{"compound": "W3ReSe2Te6", "space_group": "Pm, no. 6", "method": "r2SCAN+D3(BJ)", "formation energy from the elements [eV/atom]": -0.17}
{"compound": "Ba4Mg3NiF16", "space_group": "Cm, no. 8", "method": "PBE+U", "formation energy from the elements [eV/atom]": -3.85}